Calculations on an unsupported 5-cation-layer Hf0.5Zr0.5O2 (101) slab cleaved from the tetragonal P42/nmc phase (indexed with a = 3.6 Å, b = 3.6 Å, c = 5.2 Å, Hf and Zr on alternating planes, each surface with 2 × (2 F in place of one O) per 45 Å²) with r2SCAN+rVV10 (remark: not checked against measurements) yield a mean bond length of F bound to 1 cation (at the face with the higher vacuum level) of 1.89 Å, a mean Bader charge of F bound to 1 cation (at the face with the higher vacuum level) of -0.66 e, an average M–F_3c bond length at the higher-vacuum-level surface of 2.33 Å, an average Bader charge of F bonded to 3 cations at the surface with the higher vacuum level of -0.77 e, an average M–O_3c bond length at the higher-vacuum-level surface of 2.12 Å and an average Bader charge of O bonded to 3 cations at the surface with the higher vacuum level of -1.29 e.
Calculations on a substrate-free ZrO2 film 3 cation layers thick, cut parallel to the (111) plane of the monoclinic P21/c crystal (4 O replaced by 2 F apiece on each surface per 49 Å² cell) with r2SCAN+rVV10 (remark: not checked against measurements) yield an average bond length d_avg of F at the surface (cation coordination number 1) of 1.90 Å, an average Bader charge of surface F bonded to 1 cation of -0.66 e, a mean surface M–(μ_2-F) bond distance of 2.14 Å, an average Bader charge of surface F_2c of -0.74 e, a mean surface M–(μ_3-F) bond distance of 2.21 Å and an average Bader charge of surface F_3c of -0.78 e.
With r2SCAN+rVV10, we obtain for a substrate-free HfO2 film with a thickness of 8 cation layers, cut parallel to the (110) plane of the polar Pca21 crystal (polar along c, each face carrying 3 × 2 F in place of 3 O per 36 Å²) (remark: not checked against measurements; it may have no barrier to the lower form; only metastable) an average bond length d_avg of F at the surface (cation coordination number 1) of 1.88 Å, an average Bader charge of surface F bonded to 1 cation of -0.65 e, a mean surface M–(μ_2-F) bond distance of 2.13 Å, an average Bader charge of surface F_2c of -0.75 e, a mean surface M–(μ_3-F) bond distance of 2.25 Å and an average Bader charge of surface F_3c of -0.76 e.